Simulation summary

hexagonal C(0001)/rhombohedral AgScO₂(0001) by r²SCAN+rVV10 (remark: this method failed a lab check: work of separation) -> ideal work of separation 0.634 J/m²
cubic CaF₂(111)/orthorhombic Ba₂ZnAs₂(110) by r²SCAN+rVV10 -> ideal work of separation 0.293 J/m², minimum interfacial distance 2.75 Å, interface dipole barrier 0.263 eV